DFT results

We ran GGA-PBEsol on AgNi4Se8 (F-43m) (+0.8% uniaxial strain along [111]) and found that its calculated E_gap is 0.00 eV.

We ran r²SCAN on V3PtB4 (Pmmm) and found that its calculated E_gap is 0.00 eV.

We ran HISS on TaLa2N3O (Immm) and found that its calculated E_gap is 1.80 eV.

When C4H5Cl3O3 (P-1) (at 6 GPa) is calculated with rVV10, the calculated E_gap is 3.97 eV.